First-principles data

crystal & case & theory & remark & transition level above valence band of amorphous InGaZn4O7 (+2/0) [eV] \\
\hline
an O vacancy with added 2 H near the interface of amorphous HfO2 on amorphous InGaZn4O7 & 0.9 Å into the amorphous InGaZn4O7 from interface 2 & TASK & one site in one model; one charge is only metastable; the glass itself may hold the carrier; includes a wider rearrangement of the stack; the same calculation in HSE06 missed its lab check & 3.00 \\